## LaPdSn2 (P21/m)
r²SCAN results
EFG Vzz (La): 5.00 ×10²¹ V/m²
electric field gradient asymmetry η at the lanthanum nucleus: 0.38
modulus of the lanthanum nuclear quadrupole coupling e²Qq/h: 24.9 MHz
highest La NQR frequency: 5.25 MHz
EFG Vzz (Pd): -1.54 ×10²¹ V/m²
electric field gradient asymmetry η at the palladium nucleus: 0.09

## Sc6MgHf (#123)
r²SCAN results
average QTAIM charge of Sc: 0.62 e
average QTAIM charge of Mg: -0.85 e
average QTAIM charge of Hf: -2.90 e

## Ac2GeBr2 (R-3m)
r2SCAN+rVV10 shifted to the HSE06 gap results
ordinary-ray index of refraction at a wavelength of 589 nm: 2.41
refractive index at 589 nm for light polarized along c: 3.31

## Ti2MnPd9 (P4/mmm)
r²SCAN results
average QTAIM atomic volume of Ti: 9.5 Å³
average QTAIM atomic volume of Mn: 11.2 Å³
average QTAIM atomic volume of Pd: 16.4 Å³

## RbInAl2I8 (#147)
r2SCAN+rVV10 results
average QTAIM charge of Rb: 0.89 e
average QTAIM charge of In: 0.66 e
average QTAIM charge of Al: 2.19 e
average QTAIM charge of I: -0.74 e

## YPdF5 (P-1)
r²SCAN results
shortest Pd–F distance: 1.97 Å
shortest Y–F distance: 2.16 Å

## YMnFeO5 (#55)
r2SCAN+U results
B/G: 2.09
longitudinal acoustic velocity: 7.55 km/s
transverse speed of sound: 4.08 km/s
Debye sound velocity vD: 4.55 km/s
Debye temperature θD: 608 K
κL,min: 1.8 W/mK

## Nb2NiZn3 (#194)
r²SCAN results
remark: metallic, and in good metals electrons carry most of the heat
B/G: 1.79
longitudinal acoustic velocity: 5.85 km/s
transverse speed of sound: 3.31 km/s
Debye sound velocity vD: 3.68 km/s
Debye temperature θD: 453 K
κL,min: 1.2 W/mK